Computed values

rev-vdW-DF2 with HSE06 band edges run on hexagonal boron nitride, Zn dopant on a B site, atoms exchanged with reservoirs of the pure elements (remark: not converged with the cell's size; not checked against measurements) finished: ΔHf (EF = E_VBM + Eg/2) = 6.13 eV, most stable charge state with the Fermi level at midgap = -1 e
rev-vdW-DF2 with HSE06 band edges run on cadmoselite (cadmium selenide), interstitial Co, atoms exchanged with reservoirs of the pure elements (remark: a lower state may be missing; not checked against measurements) finished: ΔHf (EF = E_VBM + Eg/2) = 1.91 eV, most stable charge state with the Fermi level at midgap = 1 e
rev-vdW-DF2 with HSE06 band edges run on GaN (gallium nitride), Mg dopant on a Ga site, atoms exchanged with reservoirs of the pure elements (remark: not checked against measurements) finished: ΔHf (EF = E_VBM + Eg/2) = 0.24 eV, most stable charge state with the Fermi level at midgap = -1 e
HSE06 run on monoclinic arsenic selenide (P21/c), Cu dopant on an As site, 3-fold Se-coordinated 4e site, d_avg = 2.43 Å, each μ fixed at its elemental-phase value (remark: not checked against measurements) finished: ΔHf (EF = E_VBM + Eg/2) = 0.81 eV, most stable charge state with the Fermi level at midgap = -1 e, formation energy (charge +2, Fermi level at VBM) = 0.03 eV, formation energy (charge -1, Fermi level at VBM) = 1.84 eV, formation energy (charge -2, Fermi level at VBM) = 3.22 eV
HSE06 run on alpha-GeSe (Pnma), Y on Ge's site, with the pure elements as reservoirs (remark: a hybrid suits this metal reservoir poorly; not checked against measurements) finished: ΔHf (EF = E_VBM + Eg/2) = -3.68 eV, most stable charge state with the Fermi level at midgap = 1 e, formation energy (charge +1, Fermi level at VBM) = -4.36 eV
r2SCAN with HSE06 band edges run on 3C-SiC (F-43m), interstitial Ti, with the pure elements as reservoirs (remark: a lower state may be missing; an unsure finite-size correction; not checked against measurements) finished: ΔHf (EF = E_VBM + Eg/2) = 5.50 eV, most stable charge state with the Fermi level at midgap = 3 e
HSE06 run on trigonal yttrium oxyfluoride, As dopant on an Y site, atoms exchanged with reservoirs of the pure elements (remark: a hybrid suits this metal reservoir poorly; not checked against measurements) finished: ΔHf (EF = E_VBM + Eg/2) = 7.63 eV, most stable charge state with the Fermi level at midgap = 0.00 e, formation energy (charge +2, Fermi level at VBM) = 2.32 eV, formation energy (charge 0, Fermi level at VBM) = 7.63 eV, formation energy (charge -2, Fermi level at VBM) = 17.36 eV
HSE06 run on ordered Hf0.5Zr0.5O2 (P-1), N dopant on an O site, at the 2i position of the ordered alloy, a site surrounded by 1 Hf, 2 Zr and 1 O atoms at 2.20 Å on average, with chemical potentials set to their elemental values (remark: not checked against measurements) finished: ΔHf (EF = E_VBM + Eg/2) = 4.94 eV, most stable charge state with the Fermi level at midgap = -1 e, formation energy (charge +4, Fermi level at VBM) = -1.05 eV, formation energy (charge +2, Fermi level at VBM) = 1.82 eV, formation energy (charge +1, Fermi level at VBM) = 3.65 eV, formation energy (charge 0, Fermi level at VBM) = 5.59 eV
r2SCAN+rVV10 with HSE06 band edges run on AlSb (aluminum antimonide), interstitial F, atoms exchanged with reservoirs of the pure elements (remark: a lower state may be missing; not checked against measurements) finished: ΔHf (EF = E_VBM + Eg/2) = -3.44 eV, most stable charge state with the Fermi level at midgap = -1 e
r2SCAN+rVV10 with HSE06 band edges run on 2H-tungsten disulfide, interstitial Cu, atoms exchanged with reservoirs of the pure elements (remark: a lower state may be missing; not checked against measurements) finished: ΔHf (EF = E_VBM + Eg/2) = 1.25 eV, most stable charge state with the Fermi level at midgap = 1 e
rev-vdW-DF2 with HSE06 band edges run on monoclinic HfO2 (P21/c), Al on Hf's site, with the pure elements as reservoirs (remark: not checked against measurements) finished: ΔHf (EF = E_VBM + Eg/2) = 3.15 eV, most stable charge state with the Fermi level at midgap = -1 e
rev-vdW-DF2 with HSE06 band edges run on tetragonal PTO, Hf dopant on a Pb site, atoms exchanged with reservoirs of the pure elements (remark: not checked against measurements) finished: ΔHf (EF = E_VBM + Eg/2) = -4.99 eV, most stable charge state with the Fermi level at midgap = 2 e
rev-vdW-DF2 with HSE06 band edges run on β-gallium(III) oxide (C2/m), Fe dopant on a Ga site, 4i Wyckoff site, 6 O neighbours, mean distance 2.00 Å, chemical potentials set to the elemental phases (remark: not checked against measurements) finished: ΔHf (EF = E_VBM + Eg/2) = 1.84 eV, most stable charge state with the Fermi level at midgap = 0.00 e
rev-vdW-DF2 with HSE06 band edges run on tellurantimony (antimony(III) telluride), interstitial Ta, atoms exchanged with reservoirs of the pure elements (remark: an unsure finite-size correction; a lower state may be missing; not checked against measurements) finished: ΔHf (EF = E_VBM + Eg/2) = 1.95 eV, most stable charge state with the Fermi level at midgap = 1 e
r2SCAN with HSE06 band edges run on C (carbon) (Fd-3m), substitutional Zr atom, atoms exchanged with reservoirs of the pure elements (remark: not converged with the cell's size; not checked against measurements) finished: ΔHf (EF = E_VBM + Eg/2) = 13.50 eV, most stable charge state with the Fermi level at midgap = 0.00 e
HSE06 run on Si2ON2 (Cmc21), Se on N's site, with the pure elements as reservoirs (remark: not checked against measurements) finished: ΔHf (EF = E_VBM + Eg/2) = 4.91 eV, most stable charge state with the Fermi level at midgap = 1 e, formation energy (charge +1, Fermi level at VBM) = 1.62 eV, formation energy (charge -1, Fermi level at VBM) = 10.09 eV, formation energy (charge -3, Fermi level at VBM) = 21.61 eV
HSE06 run on 2H-molybdenum ditelluride (P63/mmc), Al dopant on a Mo site, atoms exchanged with reservoirs of the pure elements (remark: a hybrid suits this metal reservoir poorly; not checked against measurements) finished: ΔHf (EF = E_VBM + Eg/2) = 1.97 eV, most stable charge state with the Fermi level at midgap = -1 e, formation energy (charge 0, Fermi level at VBM) = 2.16 eV, formation energy (charge -1, Fermi level at VBM) = 2.58 eV, formation energy (charge -2, Fermi level at VBM) = 3.45 eV
HSE06 run on ordered Ga0.125Al0.875N (Cm), B dopant on a Ga site, atomically ordered alloy, each species in equilibrium with its pure elemental phase (remark: not checked against measurements) finished: ΔHf (EF = E_VBM + Eg/2) = 0.54 eV, most stable charge state with the Fermi level at midgap = 0.00 e, formation energy (charge 0, Fermi level at VBM) = 0.54 eV
rev-vdW-DF2 with HSE06 band edges run on ordered In0.75Al0.25As (P-43m), Zn dopant on an In site, atomically ordered alloy, each species in equilibrium with its pure elemental phase (remark: not checked against measurements) finished: ΔHf (EF = E_VBM + Eg/2) = 0.23 eV, most stable charge state with the Fermi level at midgap = -1 e
HSE06 run on zinc-blende Ge0.5Si0.5, Co dopant on a Si site, atoms exchanged with reservoirs of the pure elements (remark: a hybrid suits this metal reservoir poorly; not checked against measurements) finished: ΔHf (EF = E_VBM + Eg/2) = 1.53 eV, most stable charge state with the Fermi level at midgap = -1 e, formation energy (charge 0, Fermi level at VBM) = 1.72 eV, formation energy (charge -1, Fermi level at VBM) = 2.08 eV, formation energy (charge -2, Fermi level at VBM) = 2.87 eV
rev-vdW-DF2 with HSE06 band edges run on α-aluminium fluoride, Zn dopant on an Al site, atoms exchanged with reservoirs of the pure elements (remark: not checked against measurements) finished: ΔHf (EF = E_VBM + Eg/2) = 5.78 eV, most stable charge state with the Fermi level at midgap = -1 e
rev-vdW-DF2 with HSE06 band edges run on B4C (boron carbide) (Cm), interstitial W, atoms exchanged with reservoirs of the pure elements (remark: a lower state may be missing; not checked against measurements) finished: ΔHf (EF = E_VBM + Eg/2) = 7.61 eV, most stable charge state with the Fermi level at midgap = 0.00 e
HSE06 run on ordered Sc0.125Al0.875N (Cm), P dopant on a N site, ordered compound, not a random alloy, Wyckoff site 2a, 4 × Al at d_avg = 1.94 Å, Δμi = 0 for every element i (relative to the pure element) (remark: not checked against measurements) finished: ΔHf (EF = E_VBM + Eg/2) = 2.85 eV, most stable charge state with the Fermi level at midgap = 0.00 e, formation energy (charge +2, Fermi level at VBM) = 1.00 eV, formation energy (charge +1, Fermi level at VBM) = 1.76 eV, formation energy (charge 0, Fermi level at VBM) = 2.85 eV
r2SCAN with HSE06 band edges run on α-quartz silica, interstitial Cr, atoms exchanged with reservoirs of the pure elements (remark: a lower state may be missing; not checked against measurements) finished: ΔHf (EF = E_VBM + Eg/2) = 2.42 eV, most stable charge state with the Fermi level at midgap = 1 e